Computed values

We ran one-shot HSE06 on r2SCAN+rVV10 orbitals and geometries on an unsupported (011) nanosheet comprising 8 cationic layers of orthorhombic Pca21-Hf0.5Zr0.5O2 (c is the polar axis, cation planes alternate between Hf and Zr, in-plane strain +1.5% (biaxial), nothing adsorbed) (remark: not checked against measurements; it may have no barrier to the lower form; only metastable; the k-mesh can miss a band edge) and found that its electron affinity (from the bulk band edge, polarization's positive face) is 0.58 eV and its electron affinity (from the bulk band edge, polarization's negative face) is 2.23 eV. We ran r2SCAN+rVV10 on an unsupported (111) nanosheet comprising 10 cationic layers of orthorhombic Pca21-HfO2 (polarization along c, per 45 Å² cell: 4 H2O on each side, 1 H⁺ removed from the positive side and added to the negative side) (remark: not checked against measurements; the lowest empty level may be a vacuum state; some molecules are loosely bound and turn easily; sensitive to the arrangement of H; the k-mesh can miss a band edge) and found that its electron affinity (polarization's positive face) is 1.81 eV, its electron affinity (polarization's negative face) is 0.48 eV and its theoretical band gap (counting any surface states) is 4.35 eV. We ran r2SCAN+rVV10 on an unsupported (011) nanosheet comprising 8 cationic layers of orthorhombic Pca21-ZrO2 (polar axis along c, 3 O replaced by NH on each surface per 38 Å² cell) (remark: not checked against measurements; sensitive to the arrangement of H; the k-mesh can miss a band edge) and found that its electron affinity (from the bulk band edge, polarization's negative face) is 1.14 eV.